First-principles data

Compound; Symmetry; Case; Functional; Result
WMoS2Te2; P-6m2; +0.8% biaxial strain in the (10-10) plane; rev-vdW-DF2; "c lattice constant 13.36 Å; calculated density 7.620 g/cm^3; mean nearest-neighbour (NN) spacing 2.583 Å; distance from molybdenum to the closest atom in its first coordination shell 2.454 Å; distance from Mo to its farthest first-shell neighbor 2.463 Å; ε_⊥ (normal to the (10-10) plane) -0.293 %"
rhombohedral Sb2Se2Te; R3m; -; DFT (LDA); E_f -0.20 eV per atom
orthorhombic ordered Hf0.5Zr0.5GeO4; Pmm2; -; PBE+D3(BJ); "calculated density 7.042 g/cm^3; mean nearest-neighbour (NN) spacing 1.951 Å; unit-cell parameter a 3.390 Å; unit-cell edge length b 3.493 Å; c lattice constant 10.81 Å; mean distance between the germanium site and the 4 closest atoms 1.917 Å"
orthorhombic SnZrPb2O6; Amm2; -; DFT-PBE; relative energy vs. Pmm2 ordering -8.630 meV/atom
Ti2AgAl5; P2; -; PET-OMat-S (machine-learned potential); lowest optical-branch frequency at the BZ center (negative for an imaginary mode) 54.10 1/cm
orthorhombic Nb3AsP2; Fdd2; -; PET-OMat-S (machine-learned potential); "Voigt–Reuss–Hill shear modulus 98.33 GPa; Hill Young's modulus E_H 248.7 GPa; relative energy vs. C2 ordering 5.914 meV/atom; polycrystalline Poisson's ratio ν (Hill average) 0.265; v_L (polycrystal) 6.685 km s⁻¹; transverse sound velocity v_t of the polycrystalline aggregate 3.783 km s⁻¹"
rhombohedral ordered InGa0.5Al0.5O3; R3; -; DFT (LDA); computed energy band gap 2.12 eV
LaYAl2O6; I-42m; -1.5% uniaxial strain along [001]; DFT-HSE06; computed energy band gap 5.32 eV